Calculated properties

gaseous TiCp(NMe2)3, name: (cyclopentadienyl)tris(dimethylamido)titanium / binary-encounter-Bethe (BEB) theory on G0W0 levels//ωB97X-D3(BJ) (remark: not checked against measurements) / total electron-impact ionization cross section at 50 eV: 41.8 Å² / total electron-impact ionization cross section at 70 eV: 43.9 Å² / total electron-impact ionization cross section at 100 eV: 42.5 Å² / total electron-impact ionization cross section at 200 eV: 33.5 Å² / total electron-impact ionization cross section at 500 eV: 19.6 Å² / total electron-impact ionization cross section at 1000 eV: 11.8 Å²
gaseous WF2, name: tungsten difluoride / binary-encounter-Bethe (BEB) theory on G0W0 levels//ωB97X-D3(BJ) (remark: not checked against measurements; a ground state's spin is unsure) / total electron-impact ionization cross section at 50 eV: 7.16 Å² / total electron-impact ionization cross section at 70 eV: 7.68 Å² / total electron-impact ionization cross section at 100 eV: 7.67 Å² / total electron-impact ionization cross section at 200 eV: 6.46 Å² / total electron-impact ionization cross section at 500 eV: 4.03 Å² / total electron-impact ionization cross section at 1000 eV: 2.51 Å²
gaseous AsS, name: arsenic monosulfide / binary-encounter-Bethe (BEB) theory on G0W0 levels//ωB97X-D3(BJ) (remark: not checked against measurements) / total electron-impact ionization cross section at 50 eV: 8.25 Å² / total electron-impact ionization cross section at 70 eV: 8.10 Å² / total electron-impact ionization cross section at 100 eV: 7.39 Å² / total electron-impact ionization cross section at 200 eV: 5.34 Å² / total electron-impact ionization cross section at 500 eV: 2.92 Å² / total electron-impact ionization cross section at 1000 eV: 1.71 Å²
gaseous Hf(NMe2)(OH)2, name: (dimethylamido)dihydroxohafnium / binary-encounter-Bethe (BEB) theory on G0W0 levels//ωB97X-D3(BJ) (remark: not checked against measurements) / total electron-impact ionization cross section at 50 eV: 17.4 Å² / total electron-impact ionization cross section at 70 eV: 18.4 Å² / total electron-impact ionization cross section at 100 eV: 17.9 Å² / total electron-impact ionization cross section at 200 eV: 14.4 Å² / total electron-impact ionization cross section at 500 eV: 8.52 Å² / total electron-impact ionization cross section at 1000 eV: 5.19 Å²
gaseous Mo(OH)2, name: dihydroxomolybdenum / binary-encounter-Bethe (BEB) theory on G0W0 levels//ωB97X-D3(BJ) (remark: not checked against measurements) / total electron-impact ionization cross section at 50 eV: 9.69 Å² / total electron-impact ionization cross section at 70 eV: 10.3 Å² / total electron-impact ionization cross section at 100 eV: 10.2 Å² / total electron-impact ionization cross section at 200 eV: 8.35 Å² / total electron-impact ionization cross section at 500 eV: 5.06 Å² / total electron-impact ionization cross section at 1000 eV: 3.11 Å²
gaseous Ni(Me-amd)2, name: bis(N,N'-dimethylacetamidinato)nickel / binary-encounter-Bethe (BEB) theory on Hartree-Fock orbitals with an ωB97M-V threshold (remark: not checked against measurements; its ionization threshold is unsure) / total electron-impact ionization cross section at 50 eV: 27.5 Å² / total electron-impact ionization cross section at 70 eV: 29.9 Å² / total electron-impact ionization cross section at 100 eV: 29.9 Å² / total electron-impact ionization cross section at 200 eV: 24.8 Å² / total electron-impact ionization cross section at 500 eV: 15.2 Å² / total electron-impact ionization cross section at 1000 eV: 9.41 Å²
gaseous Nb(NtBu), name: (tert-butylimido)niobium / binary-encounter-Bethe (BEB) theory on G0W0 levels//ωB97X-D3(BJ) (remark: not checked against measurements) / total electron-impact ionization cross section at 50 eV: 21.5 Å² / total electron-impact ionization cross section at 70 eV: 22.0 Å² / total electron-impact ionization cross section at 100 eV: 21.0 Å² / total electron-impact ionization cross section at 200 eV: 16.2 Å² / total electron-impact ionization cross section at 500 eV: 9.34 Å² / total electron-impact ionization cross section at 1000 eV: 5.62 Å²
gaseous NiH, name: nickel monohydride / binary-encounter-Bethe (BEB) theory on G0W0 levels//ωB97X-D3(BJ) (remark: not checked against measurements) / total electron-impact ionization cross section at 50 eV: 4.17 Å² / total electron-impact ionization cross section at 70 eV: 4.56 Å² / total electron-impact ionization cross section at 100 eV: 4.75 Å² / total electron-impact ionization cross section at 200 eV: 4.43 Å² / total electron-impact ionization cross section at 500 eV: 3.11 Å² / total electron-impact ionization cross section at 1000 eV: 2.06 Å²
gaseous CrCp(OH), name: (cyclopentadienyl)(hydroxo)chromium / binary-encounter-Bethe (BEB) theory on G0W0 levels//ωB97X-D3(BJ) (remark: not checked against measurements) / total electron-impact ionization cross section at 50 eV: 16.9 Å² / total electron-impact ionization cross section at 70 eV: 18.1 Å² / total electron-impact ionization cross section at 100 eV: 17.8 Å² / total electron-impact ionization cross section at 200 eV: 14.6 Å² / total electron-impact ionization cross section at 500 eV: 8.85 Å² / total electron-impact ionization cross section at 1000 eV: 5.44 Å²
gaseous Ti(NH2)2(NMe2), name: diamido(dimethylamido)titanium / binary-encounter-Bethe (BEB) theory on G0W0 levels//ωB97X-D3(BJ) (remark: not checked against measurements) / total electron-impact ionization cross section at 50 eV: 18.1 Å² / total electron-impact ionization cross section at 70 eV: 19.1 Å² / total electron-impact ionization cross section at 100 eV: 18.7 Å² / total electron-impact ionization cross section at 200 eV: 14.9 Å² / total electron-impact ionization cross section at 500 eV: 8.83 Å² / total electron-impact ionization cross section at 1000 eV: 5.37 Å²
gaseous MoCpH(CO)2, name: dicarbonyl(cyclopentadienyl)hydridomolybdenum / binary-encounter-Bethe (BEB) theory on G0W0 levels//ωB97X-D3(BJ) (remark: not checked against measurements; a ground state's spin is unsure) / total electron-impact ionization cross section at 50 eV: 23.5 Å² / total electron-impact ionization cross section at 70 eV: 24.9 Å² / total electron-impact ionization cross section at 100 eV: 24.3 Å² / total electron-impact ionization cross section at 200 eV: 19.5 Å² / total electron-impact ionization cross section at 500 eV: 11.6 Å² / total electron-impact ionization cross section at 1000 eV: 7.06 Å²
gaseous Sc(NH2)2, name: diamidoscandium / binary-encounter-Bethe (BEB) theory on G0W0 levels//ωB97X-D3(BJ) (remark: not checked against measurements) / total electron-impact ionization cross section at 50 eV: 10.5 Å² / total electron-impact ionization cross section at 70 eV: 10.8 Å² / total electron-impact ionization cross section at 100 eV: 10.4 Å² / total electron-impact ionization cross section at 200 eV: 8.18 Å² / total electron-impact ionization cross section at 500 eV: 4.79 Å² / total electron-impact ionization cross section at 1000 eV: 2.90 Å²
gaseous V(NH2)4, name: tetraamidovanadium / binary-encounter-Bethe (BEB) theory on G0W0 levels//ωB97X-D3(BJ) (remark: not checked against measurements) / total electron-impact ionization cross section at 50 eV: 15.5 Å² / total electron-impact ionization cross section at 70 eV: 16.4 Å² / total electron-impact ionization cross section at 100 eV: 16.2 Å² / total electron-impact ionization cross section at 200 eV: 13.1 Å² / total electron-impact ionization cross section at 500 eV: 7.86 Å² / total electron-impact ionization cross section at 1000 eV: 4.80 Å²
gaseous TiH, name: titanium monohydride / binary-encounter-Bethe (BEB) theory on G0W0 levels//ωB97X-D3(BJ) (remark: not checked against measurements) / total electron-impact ionization cross section at 50 eV: 6.05 Å² / total electron-impact ionization cross section at 70 eV: 5.99 Å² / total electron-impact ionization cross section at 100 eV: 5.62 Å² / total electron-impact ionization cross section at 200 eV: 4.34 Å² / total electron-impact ionization cross section at 500 eV: 2.55 Å² / total electron-impact ionization cross section at 1000 eV: 1.55 Å²